{"formula": "MgO", "sg": "Fm-3m", "case": "(001) surface, 10.5 Å film", "experiment": "surface energy = 1.2 J/m² (rock-salt, (001) face)", "xc": "MACE-MPA-0 (machine-learned potential)", "E_surf [J/m2]": 0.71}
{"formula": "NaLaO2", "sg": "I4_1/amd, no. 141", "case": "(110) face, d_slab = 6.8 Å", "xc": "PBE+rVV10L", "remark": "doubtful: it includes the strain energy of another functional's geometry", "E_surf [J/m2]": 1.25}
{"formula": "rock-salt YSb", "case": "(001) face, d_slab = 12.2 Å", "xc": "DFT (PBEsol)", "E_surf [J/m2]": 0.64}
{"formula": "In2Ga3As5", "sg": "C2", "case": "(100) surface, 18.5 Å film", "xc": "MACE-MPA-0 (machine-learned potential)", "E_surf [J/m2]": 0.71}
{"formula": "hcp Fe", "sg": "P63/mmc", "case": "(0001) surface, 3.8 Å film", "experiment": "Fe (Im-3m): mean surface energy = 1.95 J/m²", "xc": "DFT (PBEsol)", "remark": "doubtful", "E_surf [J/m2]": 3.16}
{"formula": "half-Heusler TaFeSb", "sg": "F-43m, no. 216", "case": "(110) face, d_slab = 6.3 Å", "xc": "DFT (PBEsol)", "remark": "doubtful: it includes the strain energy of another functional's geometry", "E_surf [J/m2]": 2.35}
{"formula": "CsCd4As3", "sg": "R-3m, no. 166", "case": "(11-20) face, d_slab = 6.7 Å", "xc": "DFT (r2SCAN)", "E_surf [J/m2]": 0.43}
{"formula": "In3P2Sb", "sg": "Imm2, no. 44", "case": "(100) face, d_slab = 8.6 Å", "xc": "DFT (PBEsol)", "E_surf [J/m2]": 0.55}
{"formula": "BaPtSb", "sg": "P-6m2", "case": "(11-20) surface, 9.2 Å film", "xc": "DFT (r2SCAN)", "remark": "doubtful: it includes the strain energy of another functional's geometry", "E_surf [J/m2]": 0.76}
{"formula": "CuPt-ordered Ga2AsSb", "sg": "R3m", "case": "(11-20) surface, 4.2 Å film", "xc": "DFT (PBE)", "E_surf [J/m2]": 0.36}
{"formula": "YMnAl", "sg": "P4/nmm, no. 129", "case": "(100) face, d_slab = 6.3 Å", "xc": "DFT (LDA)", "remark": "doubtful: it includes the strain energy of another functional's geometry", "E_surf [J/m2]": 1.62}
{"formula": "Au2In3Sn", "sg": "R3m, no. 160", "case": "(11-20) face, d_slab = 9.3 Å", "xc": "DFT (PBEsol)", "E_surf [J/m2]": 0.65}
{"formula": "BaZnF4", "sg": "Cmc2_1, no. 36", "case": "(110) face, d_slab = 4.0 Å", "xc": "DFT (r2SCAN)", "remark": "doubtful: it includes the strain energy of another functional's geometry", "E_surf [J/m2]": 0.53}
{"formula": "corundum-type In2O3", "sg": "R-3c", "case": "(0001) surface, 7.4 Å film", "xc": "DFT (PBE)", "E_surf [J/m2]": 0.98}
{"formula": "hcp Ru", "sg": "P63/mmc", "case": "(11-20) surface, 9.5 Å film", "xc": "SevenNet-l3i5 (machine-learned potential)", "E_surf [J/m2]": 3.18}
{"formula": "LiZn3", "sg": "P6_3/mmc, no. 194", "case": "(0001) face, d_slab = 6.6 Å", "xc": "DFT (PBE)", "E_surf [J/m2]": 0.77}
{"formula": "γ-LiAlO2", "case": "(001) face, d_slab = 9.4 Å", "xc": "DFT (PBE)", "remark": "doubtful: it includes the strain energy of another functional's geometry", "E_surf [J/m2]": 1.65}
{"formula": "Pb5SeTe4", "sg": "C2/m", "case": "(100) surface, 6.6 Å film", "xc": "DFT (PBE)", "E_surf [J/m2]": 0.35}
{"formula": "NbNO", "sg": "I41md", "case": "(110) surface, 5.6 Å film", "xc": "LAK", "remark": "doubtful: it includes the strain energy of another functional's geometry", "E_surf [J/m2]": 1.33}
{"formula": "Mo2CoNi", "sg": "Pmmm, no. 47", "case": "(110) face, d_slab = 6.5 Å", "xc": "SevenNet-l3i5 (machine-learned potential)", "E_surf [J/m2]": 2.03}
{"formula": "δ-HfN", "case": "(001) face, d_slab = 11.3 Å", "xc": "LDA (VWN)", "remark": "doubtful: it includes the strain energy of another functional's geometry", "E_surf [J/m2]": 1.92}
{"formula": "TiGe2O6", "sg": "C2, no. 5", "case": "(001) face, d_slab = 17.3 Å", "xc": "LAK", "remark": "doubtful: it includes the strain energy of another functional's geometry", "E_surf [J/m2]": 0.93}
{"formula": "CuO", "sg": "P4_2/mmc, no. 131", "case": "(101) face, d_slab = 10.1 Å", "xc": "DFT (PBEsol)", "E_surf [J/m2]": 0.77}
{"formula": "TaTe4", "sg": "P4/mcc, no. 124", "case": "(110) face, d_slab = 13.8 Å", "xc": "DFT (LDA)", "remark": "doubtful: it includes the strain energy of another functional's geometry", "E_surf [J/m2]": 0.43}